Calculated properties

When the Al-terminated θ-CuAl2(110) / 11 atomic planes of Ta-terminated rock-salt TaN(111) / Al-terminated θ-CuAl2(110) junction (listed from the bottom up, matched at 3:7:3 surface cells, strained by up to 2.1%, each crystal's close-packed rows turned from the last one's by 17° then 17°) is calculated with r²SCAN (remark: an idealized interface; a lower structure may exist), the interlayer spacing (between the TaN and the upper CuAl2) is 2.26 Å, the shortest N-Al distance (between the TaN and the upper CuAl2) is 3.52 Å, the shortest N-Cu distance (between the TaN and the upper CuAl2) is 3.30 Å, the shortest Ta-Al distance (between the TaN and the upper CuAl2) is 2.77 Å and the shortest Ta-Cu distance (between the TaN and the upper CuAl2) is 2.53 Å.
When the hcp Ru(0001) / Al3-terminated C15 Al2La(111) junction (listed from the bottom up, matched at 13:3 surface cells, strained by up to 1.1%, each crystal's close-packed rows turned from the last one's by 16°) is calculated with r²SCAN (remark: an idealized interface), the interlayer spacing (between the lower Ru and the upper Al2La) is 2.06 Å, the shortest Ru-Al distance (between the lower Ru and the upper Al2La) is 2.37 Å and the shortest Ru-La distance (between the lower Ru and the upper Al2La) is 3.69 Å.
When the hcp Ru(0001) / 4 atomic planes of hcp Ti(0001) / hcp Ru(0001) junction (listed from the bottom up, matched at 16:13:16 surface cells, strained by up to 1.5%, each crystal's close-packed rows turned from the last one's by 14° then 14°) is calculated with r²SCAN (remark: an idealized interface), the interlayer spacing (between the Ti and the upper Ru) is 2.15 Å and the shortest Ti-Ru distance (between the Ti and the upper Ru) is 2.30 Å.
When the bcc Mo(110) / Ti-terminated Mn5Si3-type Ti5Si3(10-10) junction (listed from the bottom up, matched at 11:2 surface cells, strained by up to 1.1%, each crystal's close-packed rows turned from the last one's by 8°) is calculated with r²SCAN (remark: an idealized interface), the interlayer spacing (between the lower Mo and the upper Ti5Si3) is 2.25 Å, the shortest Mo-Si distance (between the lower Mo and the upper Ti5Si3) is 2.63 Å and the shortest Mo-Ti distance (between the lower Mo and the upper Ti5Si3) is 2.41 Å.
We ran r²SCAN on the BCC Mo(110)/BCC Mo(110) contact with a cubic (B1) TaC(001) interlayer 4 atomic layers thick (listed from the bottom up, matched at 7:5:7 surface cells, strained by up to 0.8%, each crystal's close-packed rows turned from the last one's by 9° then 9°) (remark: an idealized interface) and found that its interlayer spacing (between the TaC and the upper Mo) is 2.18 Å, its shortest C-Mo distance (between the TaC and the upper Mo) is 2.14 Å and its shortest Ta-Mo distance (between the TaC and the upper Mo) is 2.63 Å.
We ran r²SCAN on the bcc Mo(110) / Zr-terminated P6/mmm Zr4Al3(10-10) junction (listed from the bottom up, matched at 12:3 surface cells, strained by up to 2.9%, close-packed rows parallel) (remark: an idealized interface) and found that its interlayer spacing (between the lower Mo and the upper Zr4Al3) is 0.51 Å, its shortest Mo-Al distance (between the lower Mo and the upper Zr4Al3) is 2.63 Å and its shortest Mo-Zr distance (between the lower Mo and the upper Zr4Al3) is 2.66 Å.
When the bcc W(110) / δ-Ni2Si(010) junction (listed from the bottom up, matched at 9:2 surface cells, strained by up to 2.1%, each crystal's close-packed rows turned from the last one's by 6°) is calculated with r²SCAN (remark: an idealized interface), the interlayer spacing (between the lower W and the upper Ni2Si) is 2.19 Å, the shortest W-Si distance (between the lower W and the upper Ni2Si) is 2.53 Å and the shortest W-Ni distance (between the lower W and the upper Ni2Si) is 2.47 Å.
We ran r²SCAN on the Ta-terminated rock-salt TaN(111) / L12 Al3Sc(111) junction (listed from the bottom up, matched at 13:4 surface cells, strained by up to 1.6%, each crystal's close-packed rows turned from the last one's by 14°) (remark: an idealized interface) and found that its interlayer spacing (between the lower TaN and the upper Al3Sc) is 2.42 Å, its shortest N-Al distance (between the lower TaN and the upper Al3Sc) is 3.54 Å, its shortest N-Sc distance (between the lower TaN and the upper Al3Sc) is 3.77 Å, its shortest Ta-Al distance (between the lower TaN and the upper Al3Sc) is 2.68 Å and its shortest Ta-Sc distance (between the lower TaN and the upper Al3Sc) is 2.85 Å.
When the fcc Cu(111) / 4 atomic planes of bcc Nb(110) / fcc Cu(111) junction (listed from the bottom up, matched at 14:10:14 surface cells, strained by up to 2.1%, each crystal's close-packed rows turned from the last one's by 9° then 9°, the two leads aligned) is calculated with r²SCAN (remark: an idealized interface), the interlayer spacing (between the lower Cu and the Nb) is 2.34 Å and the shortest Cu-Nb distance (between the lower Cu and the Nb) is 2.53 Å.
When the Ti-terminated rock-salt TiN(111) / L12 Al3Sc(111) junction (listed from the bottom up, matched at 4:1 surface cells, strained by up to 1.8%, close-packed rows parallel) is calculated with r²SCAN (remark: an idealized interface), the interlayer spacing (between the lower TiN and the upper Al3Sc) is 2.31 Å, the shortest N-Al distance (between the lower TiN and the upper Al3Sc) is 3.80 Å, the shortest Ti-Al distance (between the lower TiN and the upper Al3Sc) is 2.81 Å and the shortest Ti-Sc distance (between the lower TiN and the upper Al3Sc) is 3.00 Å.
When the fcc Cu(111)/hcp Ru(0001) interface (listed from the bottom up, matched at 16:13 surface cells, strained by up to 1.9%, each crystal's close-packed rows turned from the last one's by 14°) is calculated with r²SCAN (remark: an idealized interface), the interlayer spacing (between the lower Cu and the upper Ru) is 2.27 Å and the shortest Cu-Ru distance (between the lower Cu and the upper Ru) is 2.46 Å.
When the bcc Mo(110) / Pnma Rh2Si(010) junction (listed from the bottom up, matched at 6:1 surface cells, strained by up to 2.4%, each crystal's close-packed rows turned from the last one's by 5°) is calculated with r²SCAN (remark: an idealized interface), the interlayer spacing (between the lower Mo and the upper Rh2Si) is 2.18 Å, the shortest Mo-Si distance (between the lower Mo and the upper Rh2Si) is 2.60 Å and the shortest Mo-Rh distance (between the lower Mo and the upper Rh2Si) is 2.54 Å.